Formula; Space group; Method; Magnetization M [μ_B/atom]
DyCo2Si2; I4/mmm; HSE06; 1.0